DFT results

Calculations on rhombohedral gold cyanide (AuCN) (space group R3m, no. 160) with HSE06+D3 yield a volume of 20.7 Å3/atom.